Calculated properties

1. adsorbate-free W(110), N atom (in C2H6N; bonded to 2 C, and to 2 W of the surface) of the adsorbed product of the step Hf(NMe2)4 → Hf(NMe2)3* + NMe2*, coverage 0.88 per nm²: r2SCAN ΔSCF on r2SCAN+rVV10 geometries (remark: not checked against measurements; the product may have lower forms) core-level N 1s binding-energy shift (relative to N bonded to 2 C and Hf in gaseous Hf(NMe2)4, after adding the adsorbate-free surface's work function) 0.58 eV, initial-state part of the N 1s shift (relative to N bonded to 2 C and Hf in gaseous Hf(NMe2)4, after adding the adsorbate-free surface's work function) 2.96 eV, final-state (screening) part of the N 1s shift (relative to N bonded to 2 C and Hf in gaseous Hf(NMe2)4, after adding the adsorbate-free surface's work function) -2.38 eV
2. adsorbate-free Mo(110), Ru atom (in C8H10O2Ru; bonded to 6 C, and to 3 Mo of the surface) of the adsorbed product of the step Ru(dmbd)(CO)3 → Ru(dmbd)(CO)2* + CO* (dmbd = 2,3-dimethylbutadiene), coverage 0.89 per nm²: RPBE ΔSCF on r2SCAN+rVV10 geometries (remark: not checked against measurements; the product may have lower forms; less sure for a transition metal in a compound) core-level Ru 3d5/2 binding-energy shift (relative to Ru bonded to 7 C in gaseous Ru(dmbd)(CO)3, after adding the adsorbate-free surface's work function) -2.52 eV
3. gaseous SbOF2⁺, triplet, cation of: difluorooxoantimony: ωB97X-D3(BJ) (remark: a ground state's spin is unsure) harmonic wavenumber (mode 1 of 6 in ascending order) 100 cm-1, harmonic wavenumber (mode 2 of 6 in ascending order) 118 cm-1, harmonic wavenumber (mode 3 of 6 in ascending order) 222 cm-1, harmonic wavenumber (mode 4 of 6 in ascending order) 234 cm-1, harmonic wavenumber (mode 5 of 6 in ascending order) 716 cm-1, harmonic wavenumber (mode 6 of 6 in ascending order) 730 cm-1
4. the aqueous equilibrium [Cu(H2O)6]²⁺ + C3H4N2 ⇌ [Cu(C3H4N2)(H2O)4]²⁺ + 2 H2O, ligand, in any protonation state: imidazole: PBE0-D3(BJ)/SMD//B3LYP-D4 with no outer waters (remark: the same calculation in ωB97M-V/SMD missed its lab check; the method's mean absolute error on like measurements is 8.8 log units) log10 of the binding constant at 25 °C 6.9
5. beta-gallium(III) oxide (No. 12), F-vacancy pair (F_O–V_O), charge +1, on the O site with 3 Ga at 1.84 to 1.94 Å, atom: Ga with 2 O at 1.87 to 1.89 Å, 1 F at 2.05 Å and 1 Ga at 2.49 Å, 1.5 Å from the defect: DFT-r2SCAN Bader charge of Ga (ground state) 1.22 e, change in the Bader charge of Ga (from the perfect crystal) -0.69 e
6. adsorbed ruthenium cluster of 3 atoms on the clean W-terminated WC(0001) surface, lowest flat-lying form: r2SCAN+rVV10 shortest Ru-Ru distance within the cluster 2.63 Å, shortest distance to a surface W atom 2.50 Å, net Bader charge on the cluster -1.34 e, net Hirshfeld spin moment on the cluster 0.0 μB, adhesion energy against the free cluster frozen in this shape (positive if bound) 12.94 eV
7. amorphous In-Ga-Zn oxide (In:Ga:Zn = 10:1:1), In atom (bonded to 5 O and 1 H; to 6 O without the defect; 1.93 Å from the defect) at an O vacancy holding two H (charge 0; as two H on metals; the missing O was bonded to 2 In, 1 Ga and 1 Zn; nearest metals Ga at 2.2 Å, Zn at 2.2 Å, In at 2.2 Å, In at 2.3 Å and In at 3.6 Å): LAK on r2SCAN geometries (remark: such values missed their lab check, which had only other elements; a learned potential made the glass) quadrupole coupling C_Q of ¹¹⁵In -137 MHz
8. the reaction TiF* → Ti* + F* on Si-terminated C54-TiSi2(111): RPBE//rev-vdW-DF2 activation barrier from the adsorbed reactant 1.03 eV
9. H abstraction from adsorbed BH2OC(CH3)(CHC(CH3)(O)), giving BHOC(CH3)(CHC(CH3)(O))* + H*, on Cu(111): r2SCAN+rVV10//rev-vdW-DF2 (remark: not checked against measurements) reaction energy (each species adsorbed separately) 0.24 eV
10. wurtzite Ga0.75Sc0.25N with Al on 16.7% of the cation sites, stress-free, one quasi-random Ga28Sc12Al8N48 cell: DFT-r2SCAN lattice constant a 3.262 Å, lattice constant c 5.164 Å
11. the reaction HCHO* → HCO* + H* on N/Ti-terminated TiN(100): rev-vdW-DF2 (remark: this method missed its lab check) activation barrier from the adsorbed reactant 1.30 eV, energy of the transition state relative to the gas-phase reactant 0.02 eV
12. gaseous RuH(CO)3⁻, singlet, anion of: tricarbonylhydridoruthenium: ωB97X-D3(BJ) Hirshfeld charge on the Ru atom 0.02 e, Hirshfeld charge on the H atom -0.18 e, least positive Hirshfeld charge on one carbonyl ligand -0.29 e, most positive Hirshfeld charge on one carbonyl ligand -0.25 e
13. aqueous [MoO4]²⁻, tetrahedral, singlet: B3LYP-D4/C-PCM with 12 explicit outer waters mean bond length from Mo to oxo 1.772 Å, mean number of hydrogen bonds donated to the outer waters 0.0, mean number of hydrogen bonds accepted from the outer waters 8.7
14. Ir(CH2CHCH2)(CO)2* dissociation into Ir(CH2CHCH2)(CO)* and CO* on Ir(111): r2SCAN+rVV10//rev-vdW-DF2 (remark: the same calculation in rev-vdW-DF2 missed its lab check) activation barrier from the adsorbed reactant 0.27 eV
15. Al-terminated θ-CuAl2(001) slab with one P-for-Al substitution in its top atomic layer: r2SCAN+rVV10 on rescaled rev-vdW-DF2 geometries (remark: the same calculation in rev-vdW-DF2 missed its lab check on pure metals) substitution energy (P taken from gaseous PH3 minus 3/2 H2, Al returned to solid Al) -0.14 eV, segregation energy (from the like site 4.7 Å deep, negative if this site is favored) -0.69 eV
16. α-cristobalite SiO2(101) with 4.9 NH2 per nm², band of the scissor of NH2 bonded to Si (4 modes per cell) at the reacting site after the step N-H* + HfCl4 → N-HfCl3* + HCl, 1.6 nm² cell: HSE06-D3(BJ) (remark: such values missed their lab check in r2SCAN+rVV10; one of several forms of this termination; the product may have lower forms) harmonic wavenumber (intensity-weighted mean) 1591 cm-1
17. β-ZrF4 (-111) facet, reaction Zr(TMEDA)* + 4 F* → Zr vacancy + ZrF4(TMEDA)(g) (TMEDA = tetramethylethylenediamine) at a top Zr atom (originally bonded to 6 F), 1.80 nm² cell: r2SCAN+rVV10 (remark: not checked against measurements) desorption energy of the etch product 2.51 eV
18. Ru(C6H6) + N2O → RuO(C6H6) + N2 (O transfer, gas phase): PW6B95-D3(BJ)//ωB97X-D3(BJ) (ωB97X-V for some structures) (remark: the same calculation in ωB97M-V missed its lab check on activation energies; DFT didn't confirm the whole path) transition-state enthalpy at 298 K (relative to the separated reactants, triplet path, step 2 of 2) -62.7 kJ/mol
19. 180° domain wall on the (010) plane of Pca2_1 ZrO2, with the tetragonal pattern reversed and the polar layers shifted by half a cell, strained across the polar axis by 0% along a and -1.5% along b: r2SCAN+rVV10 (remark: not checked against measurements) wall energy 260.1 mJ/m², barrier for the whole wall to move one step (with oxygen staying in its cation tetrahedron) 419.2 mJ/m², field that removes the barrier for the whole wall to move at 0 K (with oxygen staying in its cation tetrahedron) 34 MV/cm, change in polarization across the wall (with oxygen staying in its cation tetrahedron) 113.4 μC/cm², expansion across the wall 6 pm
20. amorphous organosilicate dielectric (SiCOH) containing one -CH3 group per silicon atom (simulated as Si22C22O33H66), reaction Si-CH3 + NH3 → Si-NH2 + CH4 of one molecule with one Si-CH3 bond, lowest found in a search over such bonds: PBE0-D3(BJ) on r2SCAN+rVV10 geometries (remark: the same calculation in r2SCAN+rVV10 missed its lab check on reaction energies; the glass is a bond-switching model) reaction energy (from the free gas and the empty glass, with the by-product removed to the gas, negative if favourable) -0.75 eV
21. silicon, Te-N pair (Te_Si–N_i), charge +1, Cs symmetry, local vibrational mode: the 3rd highest of 3, mostly of atoms other than the defect's N: RPBE at r2SCAN's lattice harmonic wavenumber (64-site cell, one k-point) 585 cm-1
22. cubic diamond (carbon), Mo on a lattice site (Mo_C), charge +1, 1 unpaired electron, no free-carrier scattering, 1e20 defects/cm³: r2SCAN + T-matrix and Boltzmann transport (remark: this method missed its lab check on dopants that give free carriers; leaves out scattering by the defect's spin or reorientation; rough, as its electronic state depends on the k-points) mean phonon-defect scattering rate (4 THz) 720 ns⁻¹, mean phonon-defect scattering rate (6 THz) 420 ns⁻¹, mean phonon-defect scattering rate (8 THz) 63 ns⁻¹, mean phonon-defect scattering rate (12 THz) 150 ns⁻¹, mean phonon-defect scattering rate (16 THz) 210 ns⁻¹, mean phonon-defect scattering rate (24 THz) 140 ns⁻¹
23. HfO2/SiO2 on Si(001) (model 2), Si atom (bonded to 1 H at 1.49 Å and 3 Si at 2.32 to 2.37 Å; 0.7 Å into the Si from the Si/SiO2 interface at the channel's upper face) in a stack: DFT-HSE06 (remark: one small model of the interface) intrinsic-atomic-orbital (IAO) charge of Si (ground state) 0.07 e
24. parallel bilayer of HfS2 on GaS with its upper layer shifted 7/12 of the cell's long diagonal from AbbA AbC stacking, sites lettered from the bottom, anions in capitals, strained to a common lattice, AbbA BcA is at 1/3: r2SCAN+rVV10 (remark: not checked against measurements) energy relative to AbbA BcA stacking 15.92 meV per unit cell, interlayer spacing between the facing atomic planes 3.205 Å, electrostatic potential step (vacuum above minus below) 1.5 mV